| Formula | Space group | Case | Theory | Remark | a_iso(¹¹B) [MHz] | A_dip(¹¹B) (A∥ = A_iso + 2A_dip) [MHz] |
|---|---|---|---|---|---|---|
| BN | F-43m, #216 | N vacancy defect adjacent to substitutional C on the N site, charge +1, spin 1/2, about Cs symmetry, nucleus: B with 3 N at 1.57 Å and 1 C at 1.62 Å, 5.28 Å from the atom with the most spin | HSE06 | in a test radical the isotropic part was over 25% off the all-electron value | 11.7 | 1.79 |